Simulation summary

Crystal	Symmetry	System	Functional	Remark	Result
CaZn3F8	Cm	-	r2SCAN meta-GGA	without LO-TO splitting	top zone-centre optical mode 530 cm-1
ZnS (zinc sulphide)	P3m1	temperature: 600 K	r2SCAN meta-GGA	-	a-axis κ_ph within one 100 nm crystallite 6.2 W m⁻¹ K⁻¹; b-axis lattice thermal conductivity of a single 100 nm grain 6.2 W m⁻¹ K⁻¹; single-grain lattice thermal conductivity κ_l (c axis, 100 nm grain) 5.3 W m⁻¹ K⁻¹
CaAg2Ge2	I4/mmm	-	r2SCAN meta-GGA	-	phonon contribution to the Helmholtz free energy (T = 50 K) 23 meV per atom; phonon contribution to the Helmholtz free energy (T = 100 K) 17 meV per atom; phonon contribution to the Helmholtz free energy (T = 200 K) -8 meV per atom; phonon contribution to the Helmholtz free energy (T = 298 K) -44 meV per atom; phonon contribution to the Helmholtz free energy (T = 600 K) -200 meV per atom; phonon contribution to the Helmholtz free energy (T = 1000 K) -466 meV per atom
dolomite calcium magnesium carbonate	R-3	temperature: 600 K	r2SCAN meta-GGA	-	median mean free path Λ of thermal energy carriers 7.6 nm; median v_g (heat carriers) 3.8 km/s; median phonon lifetime (heat-carrying modes) 1.7 ps